## ordered MoS1.25Se0.75 (Pm), ordering with Pm symmetry, 55% of pairs unlike
LDA results
remark: doubtful: it includes the strain energy of another functional's geometry
energy relative to the Pm order with 50% unlike pairs: -1.173 meV/atom